Calculated properties

formula & space group & case & theory & computed band gap [eV] \\
\hline
orthorhombic CuGaZn$_{3}$ (100) surface & No. 63 & thickness t = 8.6 Å & hybrid DFT (HSE06) & 0.00 \\